Simulation summary

r²SCAN run on (101)-oriented orthorhombic HgRa surface [Cmcm, no. 63] finished: γ_surf = 0.39 J/m2
r²SCAN run on (102)-oriented tetragonal B₂PN surface [I-42d, no. 122] finished: γ_surf = 1.39 J/m2
GGA-PBEsol run on (0001)-oriented hexagonal SnZnY surface [P6₃/mmc, no. 194] finished: γ_surf = 1.30 J/m2
r²SCAN run on Na2InHf2N4F [R-3m], (0001) surface (remark: may be polar) finished: γ_surf = 1.09 J/m2